[GGA-PBEsol] (11-20) rhombohedral AgHF₂ surface [R-3m], 3.7 Å thick: film thickness measured between the outermost atomic centers = 1.935 Å, minimum nearest-neighbour distance = 1.145 Å
[GGA-PBEsol] CsTlP2S6 [Imm2], (100) surface, 7.1 Å film: mean distance to the closest neighbouring atom = 2.281 Å, film thickness measured between the outermost atomic centers = 6.492 Å, minimum nearest-neighbour distance = 1.965 Å
[r²SCAN] monoclinic In₄GaP₂Sb₃ [Cm]: ρ = 5.315 g/cc, mean distance to the closest neighbouring atom = 2.597 Å, unit-cell parameter a = 22.86 Å, unit cell dimension b = 4.380 Å, lattice constant c = 6.196 Å, β (conventional cell) = 105.6 deg
[SevenNet-0 (machine-learned potential)] trigonal ordered Cd₀.₅Zn₀.₅Te [P3m1]: volume per atom = 32.9 Å³/atom
[r2SCAN+rVV10] monoclinic Mo₃Co₃SnGeSi₂ [Pm]: N(E) within ~0.4 eV of EF = 0.815 states/eV per atom
[HSE06@PBE] trigonal MoSeTe [P-3m1], isolated sheet, 2-layer-thick film: electron affinity (EA) = 3.22 eV
[GGA-PBEsol] Si4GeC3 [P-43m], neutral C-on-Ge antisite, 32-atom cell, from the pure elements: ΔEf = -3.00 eV
[GGA-PBEsol] PtNiGe2 [Pmn21]: N(E) within ~0.2 eV of EF = 0.297 states/eV per atom
[HSE06@PBE] CuPt-ordered InGaP2 [R3m], (11-20) surface, 7.9 Å film: ionization potential = 5.36 eV
[GGA-PBE] (001) monoclinic CoCu₃ surface [C2/c], 3.5 Å thick: net magnetic moment μ = 0.47 Bohr magnetons per atom
[GGA-PBEsol] (111) cubic Cu surface [Fm-3m], 8.3 Å thick: N(E) within ~0.2 eV of EF = 0.333 states/eV per atom
[PBEsol+D3(BJ)] (11-20) alpha-NaAlO₂ surface, 7.2 Å thick (remark: doubtful: it includes the strain energy of another functional's geometry): E_surf = 2.28 J m⁻²